First-principles data

Q: What does r²SCAN give for AgTe2O6 (P-31m)?
A: The bulk modulus K is 77 GPa.

Q: What does r²SCAN give for VCrMn2 (P4/mmm)?
A: The bulk modulus K is 96 GPa.

Task: estimate the r²SCAN result for La4MgIn3 (I4/mmm).
Answer: bulk modulus K 47 GPa

Q: What does r²SCAN give for Lu2Ni2Al (Immm)?
A: The bulk modulus K is 107 GPa.

Task: estimate the r²SCAN+U result for MgMnGaO4 (P4122).
Answer: bulk modulus K 179 GPa

Task: estimate the r²SCAN+U result for Cs3MnO3 (P-1).
Answer: bulk modulus K 30 GPa

Q: What does r²SCAN+rVV10 give for KBi2 (Fd-3m)?
A: The bulk modulus K is 34 GPa.

Q: What does r²SCAN give for Ca4YAg5 (P4/mmm)?
A: The bulk modulus K is 44 GPa.